Computed values

[AM05] NiTi2 (Fm-3m): D(E) averaged from about 0.2 eV below to about 0.2 eV above EF = 1.735 states/eV per atom, second-order elastic constant C11 = 178.3 GPa, second-order elastic constant C12 = 116.9 GPa
[DFT (r2SCAN)] Ti2Ag (I4/mmm), biaxially strained by +1% in the (001) plane: D(E) averaged from about 0.2 eV below to about 0.2 eV above EF = 0.518 states/eV per atom, average vF = 4.017 10⁵ m/s, energy relative to the unstrained structure = 0.767 meV/atom, half-trace of the in-plane stress tensor (compression negative) = 0.819 GPa